a free-standing (111) slab of polar orthorhombic (Pca21) Hf0.5Zr0.5O2 with 5 cation layers (alternating hafnium and zirconium planes, polar direction c, 1 by 2 cell of area 91 Å² in which the positive face gains 3 OH⁻ and the negative face gains 3 H⁺) was studied in PBEsol on r²SCAN+rVV10 geometries (remark: not checked against measurements; sensitive to the arrangement of H), where its vacuum level on the side the polarization points toward minus that on the opposite side equals 0.72 eV.
a free-standing (011) slab of polar orthorhombic (Pca21) HfO2 with 8 cation layers (polar axis ∥ c, double-sided NH3 adsorption at 1 per 37 Å² per face) was studied in PBEsol on r²SCAN+rVV10 geometries (remark: not checked against measurements; it may have no barrier to the lower form; sensitive to the arrangement of H; only metastable), where its vacuum level on the side the polarization points toward minus that on the opposite side equals -2.21 eV.
a free-standing (111) slab of polar orthorhombic (Pca21) ZrO2 with 5 cation layers (polar axis: c, surface substitution: one O by 2 Cl, substitutions per face: 1, cell area: 46 Å²) was studied in r²SCAN on r²SCAN+rVV10 geometries (remark: not checked against measurements; it may have no barrier to the lower form; only metastable), where its vacuum level on the side the polarization points toward minus that on the opposite side equals -1.60 eV.